Computed values

Q: What does HSE06 give for barium palladium oxide (BaPdO₃) in P6₃/mmc?
A: The calculated lowest direct bandgap is 3.468 eV.

Task: estimate the HSE06 result for half-Heusler HfPtGe (under uniaxial strain of +1.2% in the [001] direction).
Answer: calculated lowest direct bandgap 1.940 eV, strain energy E_s 1.188 meV per atom and stress along the uniaxial loading direction (positive for tension) 1.651 GPa

Task: estimate the GW (G0W0 from r²SCAN) result for carbon dioxide in R3̄m (P = 6 GPa).
Answer: calculated lowest direct bandgap 11.98 eV

Q: What does WC give for strontium lead telluride (SrPb₅Te₆) in C2/m (P = 4.5 GPa)?
A: The calculated lowest direct bandgap is 0.915 eV.

Task: estimate the evGW@r²SCAN result for MgSiPAs in I2₁2₁2₁.
Answer: calculated lowest direct bandgap 2.100 eV

Q: What does r²SCAN50 give for Ga3P2As in Pmm2?
A: The calculated lowest direct bandgap is 4.261 eV.

Q: What does HSE06 give for Zn2Mg2SeTe3 in R3m?
A: The calculated lowest direct bandgap is 2.409 eV.

Q: What does GW (G0W0 from r²SCAN) give for ordered Hg₀.₂₅Zn₀.₇₅Se₀.₂₅Te₀.₇₅ in R3m (P = 3 GPa)?
A: The calculated lowest direct bandgap is 0.817 eV.